Simulation summary

r2SCAN meta-GGA gives boron in an interstitial position in NbSi$_{2}$ (#180) (ground-state configuration, B adjacent to 4 Si and 4 Nb) a lowest of the three local vibrational mode energies of B (host atoms fixed) of 64 meV, a ħω_2 of B in the frozen host (ω$_{1}$ ≤ ω$_{2}$ ≤ ω$_{3}$) of 75 meV and a highest vibrational mode energy ħω of B (host atoms fixed) of 83 meV.